DFT results

Calculations on a Ga atom (bonded to 5 O; 3.86 Å from the defect) at an O vacancy with one H 2.4 Å away (charge -1; as H on metal; the missing O was bonded to 4 Ga; the metals nearest to the vacant site are Ga at 1.2 Å, Ga at 1.5 Å, Ga at 3.2 Å, Ga at 3.4 Å and Ga at 3.4 Å) in non-crystalline Ga2O3 with LAK on r²SCAN geometries (remark: such values missed their lab check; a learned potential made the glass; metals trap two of the electrons) yield a ⁷¹Ga quadrupole coupling constant (C_Q) of 14.5 MHz.